Computed values

At the RPBE level, Ru diffusion along the Σ5 (001) twist grain boundary in fcc Rh (remark: the same calculation in r2SCAN missed its lab check) shows a migration barrier of the pair of substitutional Ru and a vacancy on Rh sites (along [310]) of 0.88 eV and a migration barrier of the pair of substitutional Ru and a vacancy on Rh sites (along [-130]) of 0.67 eV.